DFT results

ScCuSi in P-62m by DFT (r2SCAN) → unscreened Drude plasma energy 2.18 eV, unscreened plasma energy (minimum over polarisation directions) 1.79 eV, lowest plasmon frequency 16.79 eV, solar absorptivity of the opaque material 49 %, daylight transmission at 10 nm thickness 24 %, width of the energy range where the principal components of Re ε differ in sign 0.00 eV
Ba2ZnSi in P21/m, monoclinic by DFT (r2SCAN) → unscreened Drude plasma energy 1.13 eV, unscreened plasma energy (minimum over polarisation directions) 0.96 eV, lowest plasmon frequency 9.65 eV, solar absorptivity of the opaque material 57 %, daylight transmission at 10 nm thickness 37 %, width of the energy range where the principal components of Re ε differ in sign 0.00 eV
Y2AuS in Cmcm, orthorhombic by DFT (r2SCAN) → unscreened Drude plasma energy 3.55 eV, unscreened plasma energy (minimum over polarisation directions) 1.92 eV, lowest plasmon frequency 14.27 eV, negative of the ratio of the real to the imaginary part of the permittivity at 633 nm 0.43, solar absorptivity of the opaque material 44 %, daylight transmission at 10 nm thickness 49 %
Zr2Au2Ga3 in Cmcm, orthorhombic by DFT (r2SCAN) → unscreened Drude plasma energy 2.90 eV, unscreened plasma energy (minimum over polarisation directions) 2.64 eV, lowest plasmon frequency 14.19 eV, solar absorptivity of the opaque material 41 %, daylight transmission at 10 nm thickness 16 %, width of the energy range where the principal components of Re ε differ in sign 0.00 eV
ZrCd in P4/nmm, tetragonal by DFT (r2SCAN) → unscreened Drude plasma energy 4.58 eV, unscreened plasma energy (minimum over polarisation directions) 3.85 eV, lowest plasmon frequency 12.87 eV, solar absorptivity of the opaque material 40 %, daylight transmission at 10 nm thickness 19 %, width of the energy range where the principal components of Re ε differ in sign 0.00 eV
CaCu6Sb4 in P-6, hexagonal by DFT (r2SCAN) → unscreened Drude plasma energy 3.86 eV, lowest plasmon frequency 14.83 eV, negative of the ratio of the real to the imaginary part of the permittivity at 633 nm 0.10, solar absorptivity of the opaque material 36 %, daylight transmission at 10 nm thickness 25 %, width of the energy range where the principal components of Re ε differ in sign 0.00 eV
Zr2Fe3Co in P63/mmc, hexagonal by DFT (r2SCAN) → unscreened Drude plasma energy 3.03 eV, unscreened plasma energy (minimum over polarisation directions) 2.82 eV, lowest plasmon frequency 9.52 eV, negative of the ratio of the real to the imaginary part of the permittivity at 633 nm 0.06, solar absorptivity of the opaque material 40 %, daylight transmission at 10 nm thickness 17 %
Ca3Ir4Si4 in Immm, orthorhombic by DFT (r2SCAN) → unscreened Drude plasma energy 3.68 eV, unscreened plasma energy (minimum over polarisation directions) 2.37 eV, lowest plasmon frequency 17.93 eV, solar absorptivity of the opaque material 43 %, daylight transmission at 10 nm thickness 27 %, width of the energy range where the principal components of Re ε differ in sign 0.13 eV